Na2PbO2 [I4/mmm], on the lattice of Na2HgO2; PBEsol; electronic density of states near the Fermi level (within about 0.2 eV) 0.302 states/eV per atom
CaF2-type AuGa2, on the lattice of AuAl2; WC; electronic density of states near the Fermi level (within about 0.2 eV) 0.287 states/eV per atom; mean Fermi velocity ⟨vF⟩ 11.44 10⁵ m/s
Ru2CuNi [P3m1, #156]; PBEsol; electronic density of states near the Fermi level (within about 0.2 eV) 1.079 states/eV per atom; mean Fermi velocity ⟨vF⟩ 3.165 10⁵ m/s; shear modulus (VRH average) 104.2 GPa; E_VRH 274.4 GPa; C11 425.8 GPa; C12 192.8 GPa
Zr3NbN4 [Pm-3m], on the lattice of Ti3NbN4; LDA; electronic density of states near the Fermi level (within about 0.2 eV) 0.320 states/eV per atom